Simulation summary

At the HSE level, AsGaIn≡As• near Al₂O₃ on As-terminated In₀.₅Ga₀.₅As(001) (0.9 Å into the In0.5Ga0.5As from interface 1, the upper As-terminated (001) face of In0.5Ga0.5As against Al2O3) (remark: one site in one model; the carrier is trapped on other atoms nearby; this method missed its lab check) shows an A_iso(75As) of the atom with the highest spin population, q = 0 of 186.4 MHz.